DFT results

TASK predicts that B19 TiAu [Pmma] (-0.75% uniaxial strain along [010]) has a net moment of 0.76 μB/atom.